Simulation summary

CdGaSiN3 (Cc) was studied in MACE-MPA-0 (machine-learned potential), where its arithmetic mean of the Voigt and Reuss shear moduli equals 85.03 GPa, its VRH Young's modulus equals 217.0 GPa, its Poisson's ratio from the Hill-averaged bulk and shear moduli equals 0.276, its longitudinal acoustic velocity (polycrystalline average) equals 6.879 km s⁻¹, its transverse sound velocity v_t of the polycrystalline aggregate equals 3.825 km s⁻¹ and its Debye characteristic temperature from elastic data equals 553.8 K.
Co2InBi2 intermetallic (P2_1/m) was studied in PET-OMat-S (machine-learned potential), where its arithmetic mean of the Voigt and Reuss shear moduli equals 32.12 GPa, its VRH Young's modulus equals 83.47 GPa, its Poisson's ratio from the Hill-averaged bulk and shear moduli equals 0.299, its longitudinal acoustic velocity (polycrystalline average) equals 3.281 km s⁻¹, its transverse sound velocity v_t of the polycrystalline aggregate equals 1.755 km s⁻¹ and its Debye characteristic temperature from elastic data equals 212.5 K.
Within PET-OMat-S (machine-learned potential), Ru4Co2MnNi intermetallic (Amm2) is found to have an arithmetic mean of the Voigt and Reuss shear moduli of 125.6 GPa, a VRH Young's modulus of 316.6 GPa, a Poisson's ratio from the Hill-averaged bulk and shear moduli of 0.261, a longitudinal acoustic velocity (polycrystalline average) of 5.986 km s⁻¹, a transverse sound velocity v_t of the polycrystalline aggregate of 3.406 km s⁻¹ and a Debye characteristic temperature from elastic data of 489.8 K.
Within PET-OMat-S (machine-learned potential), the titanium palladium silicide TiPd5Si (P4/mmm) is found to have an arithmetic mean of the Voigt and Reuss shear moduli of 72.00 GPa, a VRH Young's modulus of 189.4 GPa, a stiffness matrix element C11 of 238.0 GPa, a stiffness matrix element C12 of 140.0 GPa, a stiffness matrix element C13 of 129.4 GPa and a stiffness matrix element C33 of 262.0 GPa.
VAu2 (P6/mmm) (on the lattice of NbAu2) was studied in r2SCAN (remark: doubtful), where its arithmetic mean of the Voigt and Reuss shear moduli equals 26.23 GPa, its VRH Young's modulus equals 72.97 GPa, its stiffness matrix element C11 equals 168.6 GPa, its stiffness matrix element C12 equals 135.4 GPa, its stiffness matrix element C13 equals 35.25 GPa and its stiffness matrix element C33 equals 256.7 GPa.
Within PET-OMat-S (machine-learned potential), La2Li3AlGa4 intermetallic (P-4m2) is found to have an arithmetic mean of the Voigt and Reuss shear moduli of 25.14 GPa, a VRH Young's modulus of 64.64 GPa, a stiffness matrix element C11 of 86.92 GPa, a stiffness matrix element C12 of 19.57 GPa, a stiffness matrix element C13 of 43.99 GPa and a stiffness matrix element C33 of 63.09 GPa.
Within PET-MAD-S 1.6 (machine-learned potential), the platinum gold arsenide Pt3AuAs8 (R-3) is found to have an arithmetic mean of the Voigt and Reuss shear moduli of 69.98 GPa, a VRH Young's modulus of 175.3 GPa, a stiffness matrix element C11 of 205.6 GPa, a stiffness matrix element C12 of 69.72 GPa, a stiffness matrix element C13 of 77.11 GPa and a stiffness matrix element C33 of 204.4 GPa.
Within PET-OMat-S (machine-learned potential), AgCu2Al4 intermetallic (R-3m) is found to have an arithmetic mean of the Voigt and Reuss shear moduli of 28.70 GPa, a VRH Young's modulus of 76.99 GPa, a stiffness matrix element C11 of 108.5 GPa, a stiffness matrix element C12 of 72.94 GPa, a stiffness matrix element C13 of 52.06 GPa and a stiffness matrix element C33 of 160.4 GPa.